- amorphous InGaZnO₄ quenched at 3 K/ps, Zn atom (bonded to 5 O; 3.93 Å from the defect) at interstitial H (charge -1; as a hydroxyl; nearest metals In at 2.3 Å, Ga at 2.5 Å, In at 2.5 Å, Ga at 2.8 Å and Zn at 3.0 Å): r2SCAN (remark: not checked against measurements; a learned potential made the glass; metals trap two of the electrons, and in HSE06 such forms are almost never as stable as charge +1; without the cell's charged background, about 0.2 eV higher per unit of positive charge; with the core hole its sign may differ) initial-state Zn 1s core-level binding energy shift relative to the Zn average in the defect-free film -0.17 eV, initial-state contribution to the Zn 1s binding energy shift, referenced to the same atom with no defect present 0.01 eV